First-principles data

[r2SCAN+rVV10] bare W(110), reaction Zr(NMe2)4 → C8H23N4Zr* + H* (by C-H scission; Zr(NMe2)4 = tetrakis(dimethylamido)zirconium), 1.13 nm² cell (remark: this method missed its lab check on barriers): reaction barrier from the adsorbed state = 0.39 eV, transition-state level, with the zero of energy at the separated reactants = -3.78 eV
[RPBE ΔSCF on r2SCAN+rVV10 geometries] Ir(111)-(2×2) with 0.25 ML of O in fcc sites, F atom (bonded to W; one of 4 alike) of intact adsorbed WF6, coverage 0.98 per nm² (remark: not checked against measurements; partly dissociated, with a bond stretched by over 18%; a bond of the surface opens): chemical shift of the fluorine 1s binding energy relative to fluorine bonded to tungsten in WF6 vapour, corrected by adding the work function of the adsorbate-free surface = -4.21 eV
[r2SCAN] amorphous In-Ga-Zn oxide (In:Ga:Zn = 1:1:4), Zn atom (bonded to 4 O; 3.80 Å from the defect) at an O vacancy holding one H (charge +1; as H on metal; the missing O was bonded to 1 In and 3 Zn; nearest metals Zn at 1.9 Å, Zn at 1.9 Å, Zn at 1.9 Å, In at 2.4 Å and Zn at 3.4 Å) (remark: not checked against measurements; a learned potential made the glass; without the cell's charged background, about 0.2 eV higher per unit of positive charge; with the core hole its sign may differ): Zn 1s BE shift (initial state only) vs. mean Zn BE of the defect-free film = 0.19 eV, initial-state ΔBE(Zn 1s) vs. the same atom without the defect = 0.04 eV
[DD-RSH-CAM] HZO [P-1], substitutional phosphorus on the oxygen site (P_O), an ordered alloy, on the 2i site with 1 Hf + 2 Zr + 1 O neighbours at a mean 2.20 Å (remark: this method missed its lab check): (+3/+1) level relative to the valence band maximum = 3.73 eV, (+3/+1) level's depth below the conduction band minimum = 2.78 eV, (+1/-1) level relative to the valence band maximum = 4.22 eV, (+1/-1) level's depth below the conduction band minimum = 2.30 eV
[scalar-relativistic r2SCAN] isolated system of one neutral manganese atom and one neutral gallium atom, lowest electronic state found, relative to the separate atoms (remark: not checked against measurements): interatomic potential energy U(r) at r = 2 Å = -0.077 eV, interatomic potential energy U(r) at r = 2.2 Å = -0.647 eV
[LC-ωPBE-D3(BJ)/SMD//B3LYP-D4] acidic Si–Ge hydrolysis (cluster: Si(GeH3)(OH)2-GeH3, model for: SiGe, etchant: aq. H3O⁺), 3 further explicit waters, etchant at 1 mol/L, an alternative to the lowest path found, associative path (remark: this method missed its lab check; a structure keeps a stray imaginary mode; probably too high, as the hydronium must stay beside the bond; ωB97M-V's barriers for Ge and SiGe are far above those from measured etch rates): maximum Gibbs energy rise from the reactants or any minimum to a later transition state at 25 °C = 149.7 kJ/mol
[ωB97M-V//ωB97X-D3(BJ)] HfCl4 + HCOOH → Hf(HCOO)Cl3 + HCl (gas-phase protonolysis) (remark: this method missed its lab check on transition metals' reaction enthalpies): enthalpy change from reactants to products at 298 K = -6.9 kJ/mol, Gibbs free energy of the products relative to the reactants at 100 °C and 1 bar = -3.4 kJ/mol, Gibbs free energy of the products relative to the reactants at 200 °C and 1 bar = -2.4 kJ/mol, Gibbs free energy of the products relative to the reactants at 300 °C and 1 bar = -1.5 kJ/mol, Gibbs free energy of the products relative to the reactants at 400 °C and 1 bar = -0.7 kJ/mol
[ωB97M-V//r2SCAN+rVV10] dehydrated a-SiO2 (1.4 free OH nm⁻², strained and exposed Si), reaction SiH3Me → SiH2Me* + H* (opening one of the surface's Si-O bonds; SiH3Me = methylsilane), 1.45 nm² cell (remark: r2SCAN+rVV10 missed its lab check on barriers; one patch of a glass that a learned potential made; the slab has a lower form): reaction barrier from the adsorbed state = 0.34 eV, transition-state level, with the zero of energy at the separated reactants = -0.12 eV
[HSE06-D3(BJ)//r2SCAN+rVV10] amorphous Ta2O5 surface with an OH density of 4.7 nm⁻², MoF6 adsorbed, 1.27 nm² cell (remark: not checked against measurements; includes a surface proton's move; one patch of a glass that a learned potential made; the slab has a lower form): molecular adsorption energy (negative if bound) = -1.58 eV
[optB88-vdW//rev-vdW-DF2] the reaction Mo(CH2CHCH2)Cp(CO)* → MoCp(CO)* + CH2CHCH2* on Mo(321) (remark: this method puts whole depositions too far uphill): ΔE of reaction with adsorbates at infinite separation = -0.86 eV
[LAK on r2SCAN geometries] amorphous In-Ga-Zn-O (In:Ga:Zn = 4:1:1), O atom (bonded to 2 In, 1 Ga and 1 Zn; 2.36 Å from the defect) at interstitial H (charge -1; as H on metal; nearest metals In at 1.8 Å, In at 2.1 Å, Zn at 2.2 Å, Zn at 2.8 Å and Ga at 3.0 Å) (remark: such values missed their lab check; a learned potential made the glass; the structure isn't a minimum in HSE06; usually not the lowest form at this charge): ¹⁷O quadrupolar coupling constant C_Q = -1.92 MHz
[scalar-relativistic PBE0] isolated system of one neutral argon atom and one neutral gold atom, lowest electronic state found, relative to the separate atoms (remark: not checked against measurements): interatomic potential energy U(r) at r = 0.3 Å = 8225.3 eV, interatomic potential energy U(r) at r = 0.35 Å = 5534.8 eV, interatomic potential energy U(r) at r = 0.4 Å = 3835.1 eV, interatomic potential energy U(r) at r = 0.45 Å = 2715.6 eV, interatomic potential energy U(r) at r = 0.5 Å = 1969.7 eV, interatomic potential energy U(r) at r = 0.6 Å = 1108.1 eV
[transition-state theory on ωB97M-V//r2SCAN+rVV10] amorphous Al2O3 surface with an OH density of 7.2 nm⁻², reaction O-H* + MoO2Cl2 → O-MoO2Cl* + HCl at a full inhibitor layer of butylphosphonic acid (bound by BuPO3H2 + OH* → PC4H10O3* + H2O; 5.4 per nm²), 1.11 nm² cell, gas at 10 Pa (remark: not checked against measurements; from a constrained structure, not a true saddle; one patch of a glass that a learned potential made; the final products' energy is unknown; the reference layer relaxed to a lower form; the slab has a lower form; with estimated vibrations): log10 of the site-normalized net reaction rate in s⁻¹ at 250 °C, with competing channels neglected = -47.7, log10 of the site-normalized net reaction rate in s⁻¹ at 400 °C, with competing channels neglected = -37.1, log10 of the site-normalized net reaction rate in s⁻¹ at 550 °C, with competing channels neglected = -30.3
[ωB97X-D3(BJ)] gaseous Mo(SiMe3)F5⁻, doublet, in loosely held pieces, anion of: pentafluoro(trimethylsilyl)molybdenum (remark: lacks the spin-orbit correction): E_ZPE = 3.311 eV
[ωB97X-D3(BJ)] TS(In(CH3)3 + SiHCl3 → In(SiCl3)(CH3)2 + CH4, gas-phase silylation), singlet path: r(H–C) for the bond being formed = 1.54 Å, Mayer bond order of the incipient H···C bond = 0.35
[HSE06 on r2SCAN geometries] low-density amorphous InGaZnO4 (4.75 g/cm³), Zn atom (bonded to 3 O at 1.84 to 2.00 Å), defect-free, quenched sample 8 (remark: such values missed their lab check; a learned potential made the glass): C_Q(⁶⁷Zn) = 51.2 MHz
[transition-state theory on HSE06-D3(BJ)//r2SCAN+rVV10] amorphous Si3N4 with 4.3 NH2 and 4.3 NH per nm², reaction NH2* + nPrCOOH → C4H7O2* + NH3 (nPrCOOH = butanoic acid), 1.16 nm² cell, gas at 10 Pa (remark: r2SCAN+rVV10 missed its lab check on sticking probabilities; its edge-sharing tetrahedra may be unusually reactive; one patch of a glass that a learned potential made; the slab has a lower form): Arrhenius activation energy E_a with the adsorbed state as initial state, T = 250 °C = 1.05 eV, log10 of the first-order rate constant for reaction of the adsorbed species, in s⁻¹, at 250 °C = 3.0, log10(k_rev/s⁻¹) at 250 °C = 5.5, log10 of the fraction of impinging molecules that react at 250 °C = -4.4
[r2SCAN] Si [Fd-3m], ordered alloy with B on 1 of 8 Si sites, neutral Si7B cell of symmetry P-43m, in shear on (111) along [11-2], other stresses relaxed: d_min(Si–Si) at peak stress (neighbor pairs of the unstrained lattice) = 2.31 Å, maximum Si-Si distance at maximum stress among pairs that are neighbors at zero strain = 2.53 Å, d_min(Si–B) at peak stress (neighbor pairs of the unstrained lattice) = 2.02 Å, maximum Si–B bond length at peak stress (bonds as defined in the unstrained crystal) = 2.10 Å
[ωB97M-V on a saddle from the learned potential OrbMol-v2] the gas-phase abstraction MoH2Cp2 + H → MoHCp2 + H2 (remark: not checked against measurements; DFT didn't confirm this saddle): saddle-point electronic energy relative to the reactant asymptote on the doublet potential energy surface = -13.6 kJ/mol
[HSE06 on r2SCAN geometries] amorphous In-Ga-Zn-O (In:Ga:Zn = 4:2:3), O atom (bonded to 3 In and 1 Zn at 2.12 to 2.26 Å), defect-free, quenched sample 4 (remark: such values missed their lab check; a learned potential made the glass): ¹⁷O quadrupolar coupling constant C_Q = -3.81 MHz
[PBEsol] wurtzite beryllium oxide [P63mc], substitutional hafnium on the beryllium site (Hf_Be), charge +2 (remark: rough, as a distortion around the defect is nearly unstable): on-site force constant of Hf along the softest direction = 32.0 eV/Å², Hf self-force constant in the principal direction of intermediate stiffness = 42.4 eV/Å², largest eigenvalue of the on-site force-constant matrix of Hf = 42.4 eV/Å²
[harmonic transition-state theory on RPBE//rev-vdW-DF2] the reaction POF3* → PF2O* + F* on Rh(111) (remark: no saddle, as the path falls straight to the products; the reactant is unbound in this method, so this means little): 200 °C forward rate constant, log10(k/s⁻¹) = 11.1, 300 °C forward rate constant, log10(k/s⁻¹) = 11.4, 400 °C forward rate constant, log10(k/s⁻¹) = 11.6
[ωB97X-D3(BJ)] gaseous Zr(OMe)4(OH2)⁺, doublet, cation of: aquatetramethoxozirconium: shortest Zr–O bond length (central atom to ligand) = 1.905 Å, center-to-ligand d_max(Zr–O) = 2.279 Å, smallest angle between two Zr–O bonds at the same Zr atom = 84 °, maximum O–Zr–O valence angle = 173 °
[r2SCAN] amorphous In-Zn oxide (In:Zn = 1:3), Zn atom (bonded to 4 O; 2.75 Å from the defect) at interstitial H (charge +1; as a hydroxyl; nearest metals Zn at 2.3 Å, In at 2.7 Å, Zn at 2.7 Å, Zn at 2.8 Å and In at 2.8 Å) (remark: not checked against measurements; a learned potential made the glass; without the cell's charged background, about 0.2 eV higher per unit of positive charge; with the core hole its sign may differ): Zn 1s BE shift (initial state only) vs. mean Zn BE of the defect-free film = 0.14 eV, initial-state ΔBE(Zn 1s) vs. the same atom without the defect = 0.22 eV